compound; symmetry; functional; maximum piezoelectric voltage constant g33 [mV m/N]; maximum thickness-mode coupling k_t² for longitudinal bulk acoustic waves [%]; maximum thickness-shear mode (TSM) coupling k² [%]; (e31,f²/ε)_max [GPa]
orthorhombic BaBiFeTiO6; Pmc21; r2SCAN+U, with HSE06's ε∞; 143.2; 36.1; 43.8; 26.3